Au$_{4}$FePd$_{5}$ in P4/mmm, No. 123 | r²SCAN | volume: 15.7 Å³ per atom
As$_{2}$CaNi$_{3}$ in C2/m, No. 12 | r²SCAN | volume: 15.4 Å³ per atom
Mn$_{2}$O$_{9}$V in P2$_{1}$, No. 4 | r²SCAN+U+rVV10 | volume: 13.5 Å³ per atom
GeLa$_{4}$NSn in Cmcm, No. 63 | r²SCAN | volume: 29.2 Å³ per atom
Y3IrCu3 in C2/m | r²SCAN | volume: 20.3 Å³ per atom
Ni$_{3}$Zn$_{2}$ in Fdd2, No. 43 | r²SCAN | volume: 11.5 Å³ per atom
MgPd$_{3}$Sc$_{2}$ in P4/mmm, No. 123 | r²SCAN | volume: 17.2 Å³ per atom
Ba2MnTiS6 in R-3m | r²SCAN | volume: 22.4 Å³ per atom
LaZr4Zn5 in P4/mmm | r²SCAN | volume: 19.7 Å³ per atom
Li$_{3}$O$_{4}$Pu in I4/mmm, No. 139 | r²SCAN+U | volume: 10.3 Å³ per atom
Cu$_{2}$InIrSc$_{4}$ in R$\bar{3}$m, No. 166 | r²SCAN | volume: 18.3 Å³ per atom
Ga$_{2}$Si$_{4}$Sr$_{3}$ in C2/m, No. 12 | r²SCAN | volume: 23.5 Å³ per atom
ordered LaIr$_{2}$Sn$_{0.5}$Ge$_{1.5}$ in P$\bar{4}$m2, No. 115 | r²SCAN | volume: 19.4 Å³ per atom
Sc2WSi2 in P4/mbm | r²SCAN | volume: 17.1 Å³ per atom
AlCuPt$_{2}$Sr in I$\bar{4}$m2, No. 119 | r²SCAN | volume: 19.2 Å³ per atom
Cl$_{11}$NaPa$_{2}$ in Ibam, No. 72 | r²SCAN+rVV10 | volume: 34.7 Å³ per atom